HfPdAgAl (space group F-43m), at 20 GPa
functional: hybrid DFT (HSE06)
cell volume per atom: 15.3 A^3/atom